{"compound": "kesterite Cu2ZnGeS4", "space_group": "I-4", "system": "Ir substituting for Ge, 1 in 4", "method": "r²SCAN", "unit cell dimension a [Å]": 5.318, "cell length c [Å]": 10.45, "average nearest-neighbor distance at the 4-coordinate dopant site [Å]": 2.267, "lattice volume change on a per-atom basis [%]": -0.324}